Calculated properties

| Crystal | Space group | System | Functional | Remark | Pairwise interaction energy ΔE_int (positive = repulsive) [eV] |
|---|---|---|---|---|---|
| Sc10TaGe5 | Amm2 | far pair | hybrid DFT (HSE06) | doubtful: it includes the strain energy of another functional's geometry | 0.297 |
| Ni7RhAl8 | Fd-3m | large pair separation | hybrid DFT (HSE06) | doubtful: it includes the strain energy of another functional's geometry | 0.043 |
| Ag9Ga2Sn16 | Cm | two dopants in close proximity | PET-OMAD-S (machine-learned potential) | doubtful: it relaxed to a cell whose proportions differ from the given one's by over 8% | 0.000 |
| Hg2B23P10As10Sb5 | C2 | large pair separation | hybrid DFT (HSE06) | doubtful: it includes the strain energy of another functional's geometry | -0.753 |
| Hf3Zr13W2P18 | C2 | close pair | PET-OMat-S (machine-learned potential) | - | 0.180 |
| Ta5MoIr6 | Cm | intermediate pair | DFT-PBEsol | doubtful: the reference from which the result counts may be unsound | 0.059 |
| ZrMo3S7Cl | P1 | large pair separation | optB88-vdW | doubtful: it includes the strain energy of another functional's geometry | 1.590 |
| Sr2TaNb4CO8 | Fmm2 | intermediate pair | hybrid DFT (HSE06) | doubtful: it includes the strain energy of another functional's geometry | 0.335 |